Calculated properties

crystal	system	method	remark	result
α-cristobalite SiO2(101) with single silanols (one OH per surface Si) at 4.9 per nm²	reaction O-Si(OEt)3* + H2O + H2O → O-Si(OH)(OEt)2* + EtOH + H2O (co-reactant's ligand exchange; following O-H* + Si(OEt)4 → O-Si(OEt)3* + EtOH; the grafted Si is bonded to one O of the surface), 1.63 nm² supercell	transition-state theory on HSE06-D3(BJ)//r2SCAN+rVV10	r2SCAN+rVV10 missed its lab check on barriers; a lower path may exist	log10 of the rate constant of crossing the barrier in s⁻¹ (from the adsorbed state, 100 °C) -8.7; log10 of the rate constant of crossing the barrier in s⁻¹ (from the adsorbed state, 200 °C) -4.5; log10 of the rate constant of crossing the barrier in s⁻¹ (from the adsorbed state, 300 °C) -1.7; log10 of the rate constant of crossing the barrier in s⁻¹ (from the adsorbed state, 400 °C) 0.2
otherwise clean Ge(001)-2×1, strained by +1.5% in its plane	reaction SiH2Cl* → SiH2* + Cl* (decomposition of an adsorbed fragment; the group's Cl moves to a surface Ge atom that is three or more bonds from its site, and its Si atom bonds to a surface Ge atom that is two bonds from its site) at the two atoms of one dimer (Ge-SiH2Cl and Ge-Cl), 2.64 nm² cell	transition-state theory on HSE06-D3(BJ)//r2SCAN+rVV10	r2SCAN+rVV10 missed its lab check on barriers; a state with two lone dangling bonds may have a lower, spin-polarized form; may be too high, as neighbouring dimers tilt alike at a saddle	log10 of the rate constant of crossing the barrier in s⁻¹ (300 °C) 2.3; log10 of the rate constant of crossing the barrier in s⁻¹ (400 °C) 3.7; log10 of the rate constant of crossing the barrier in s⁻¹ (500 °C) 4.8
(0001) surface of β-Si3N4 covered with NH2 (6.0 nm⁻²) and NH (6.0 nm⁻²)	reaction N-SiMe(NMe2)2* + NH3 → N-SiMe(NH2)(NMe2)* + HNMe2 (co-reactant's ligand exchange; following N-H* + SiMe(NMe2)3 → N-SiMe(NMe2)2* + HNMe2; the grafted Si is bonded to one NH of the surface), cell area 1.50 nm²	transition-state theory on r2SCAN+rVV10	this method missed its lab check on barriers	log10 of the rate constant of crossing the barrier in s⁻¹ (from the adsorbed state, 300 °C) -3.0; log10 of the rate constant of crossing the barrier in s⁻¹ (from the adsorbed state, 400 °C) -1.0